Simulation summary

Formula & Space group & System & Method & Remark & Result \\
\hline
IrGa2O6 & #58 & (001) surface, 12.5 Å film & PBEsol & - & work function 5.7 eV \\
Ti4N3 & #65 & W-for-Ti substitution (5-fold site), 1 in 16 & PBEsol & - & electronic density of states near the Fermi level (within about 0.4 eV) 0.484 states/eV per atom \\
KTlPb2Br6 & #146 & S-for-Br substitution (site 1 of 2), 1 in 18 & HSE06 & - & calculated width of the largest electronic gap close to EF 2.058 eV; calculated highest occupied to lowest unoccupied eigenvalue gap 0.897 eV; total spin moment per cell 1 μ_B; maximum local spin moment 0.413 μ_B \\
Ti4N5 & #87 & - & r2SCAN & - & volume per atom 10 A^3/atom \\
Ba4SbTe2Br & I4/mmm & (100) surface, 6.9 Å film & rev-vdW-DF2 & - & conduction band minimum below the vacuum level 2.5 eV \\
SnGe2 & #141 & (001) surface, 9.0 Å film, hydrogen-capped & PBEsol & - & valence band maximum below the vacuum level 4.6 eV \\
V2OF4 & #2 & neutral F vacancy (3-fold site), 28-atom cell & r2SCAN & - & calculated width of the largest electronic gap close to EF 0.752 eV; calculated highest occupied to lowest unoccupied eigenvalue gap 0.752 eV \\
ReB2-type ruthenium diboride & #194 & (10-10) surface, 10.0 Å film & r2SCAN & - & mean nearest-neighbour distance 1.917 Å; film thickness measured between the outermost atomic centers 8.152 Å; min. internuclear distance 1.737 Å \\
Ba8AgAs5 & I-4 & - & PBEsol & - & bulk modulus K 30 GPa \\
Sn2Ge11Si3 & Pm & In substituting for Ge (site 7 of 11), 1 in 22 & HSE06 & - & calculated highest occupied to lowest unoccupied eigenvalue gap 0.000 eV \\
YLu7C3N & Cm & - & r2SCAN+SOC & doubtful: it includes the strain energy of another functional's geometry & mixing enthalpy with respect to R-3m Y8C3N and R-3m Lu8C3N 2.583 meV per atom \\
Nb5VW4 & P4/mmm & (101) surface, 9.4 Å film & vdW-DF3-opt1 & - & electronic density of states near the Fermi level (within about 0.2 eV) 1.005 states/eV per atom \\
Ba2CuO3 & #71 & Re-for-Cu substitution, 1 in 5 & r2SCAN & - & a 3.804 Å; lattice constant b 4.304 Å; lattice constant c 12.99 Å; average distance from the dopant site to its 4 nearest neighbors 1.879 Å; ΔV/V (per-atom volumes) 4.189 % \\
Ga4Al4N7P & #8 & neutral P interstitial, 32-atom cell & TM & doubtful & total spin moment per cell 0.500 μ_B; maximum local spin moment 0.137 μ_B \\
Rh2Ag3AuZn6 & #107 & - & PBEsol & - & E_form -0.2 eV per atom \\
Ta3W3Mo & R3m & neutral Mo vacancy, 28-atom cell, from the pure elements & r2SCAN+SOC & - & ΔEf 5.0 eV \\
Rb2AcOsO6 & #225 & (110) surface, 6.1 Å film & PBEsol & - & surface energy σ 0.7 J m-2 \\
Sr6GeN2 & #12 & (010) surface, 10.5 Å film & HSE06 & - & work function 2.5 eV \\
Ir2Co & #12 & (100) surface, 4.7 Å film & BLYP & - & magnetic moment per atom 0.5 μ_B/atom \\
ordered LaIn0.25Ga0.75 & #166 & (11-20) surface, 10.6 Å film & HSE06 & doubtful: the cells may differ in a second way, such as a distortion that only some of them made, so their differences needn't come from the stated change & work function 2.9 eV \\
InGa2As3 & #20 & (110) surface, 11.0 Å film & HISS & - & valence band maximum below the vacuum level 5.1 eV \\
Y4ZnAl3 & #123 & (110) surface, 12.4 Å film & PBEsol & - & electronic density of states near the Fermi level (within about 0.2 eV) 0.634 states/eV per atom \\
SrLaPt2P2 & #164 & - & r2SCAN+SOC & doubtful: it includes the strain energy of another functional's geometry & E_form -1.4 eV per atom \\
Hf4NiGe & #97 & neutral Ge-on-Ni antisite, 24-atom cell, from the pure elements & r2SCAN & - & ΔEf -1.4 eV \\
Hf6NiTe2 & #157 & P-for-Te substitution, 1 in 6 & AM05 & doubtful: it includes the strain energy of another functional's geometry & substitution energy -1.3 eV \\
NiAuSn4 & #123 & - & r2SCAN & - & stiffness matrix element C33 128.8 GPa; stiffness matrix element C44 3.80 GPa; Poisson's ratio (Hill) 0.426 \\
Ba2CdTeO6 & #225 & neutral O vacancy, 30-atom cell & r2SCAN & - & largest host-atom relaxation distance 0.139 Å \\
ZrRh5Si & #123 & Pd-for-Rh substitution (11-fold site), 1 in 20 & HSE06 & doubtful: it includes the strain energy of another functional's geometry & substitution energy -0.1 eV \\
Ti2CN & P3m1 & neutral N vacancy (site 3 of 3), 48-atom cell, from the pure elements & PBEsol & - & ΔEf 2.9 eV \\
Ti3MoC4 & #166 & - & r2SCAN+SOC & - & electronic density of states near the Fermi level (within about 0.4 eV) 0.278 states/eV per atom \\
Sr2Au6AgZn & C2/m & neutral Zn interstitial, 30-atom cell, from the pure elements & r2SCAN & - & ΔEf -0.5 eV \\
Ti6Ga2N & #123 & neutral N vacancy, 36-atom cell & r2SCAN+SOC & - & electronic density of states near the Fermi level (within about 0.4 eV) 1.014 states/eV per atom \\